{"compound": "Ru(dmbd)(CO)3 adsorbed on Al-terminated RuAl(100) precovered with 1.9 CH3CH(CH2)CH3 per nm²", "system": "1.61 nm² cell, dmbd: 2,3-dimethylbutadiene", "method": "rev-vdW-DF2", "shortest bond from adsorbate Ru to surface Al [Å]": 2.85, "shortest bond from adsorbate C to surface Al [Å]": 2.05, "shortest bond from adsorbate O to surface Al [Å]": 1.89, "longest Ru-C bond length within the adsorbate [Å]": 2.25, "longest C-C bond length within the adsorbate [Å]": 1.50, "longest C-O bond length within the adsorbate [Å]": 1.30}